First-principles data

ZrO2 with the monoclinic P21/c structure, Cr acceptors on 12.5% of the cation sublattice, O-site vacancies (3.12%) providing charge compensation (stress-free, one quasi-random Zr28Cr4O62 cell) was studied in r²SCAN+rVV10, where its effective coordination number of chromium equals 5.4, its mean Cr bond length equals 1.994 Å, its effective coordination number of zirconium equals 6.6, its mean Zr bond length equals 2.133 Å, its effective coordination number of oxygen equals 3.3 and its mean O bond length equals 2.115 Å.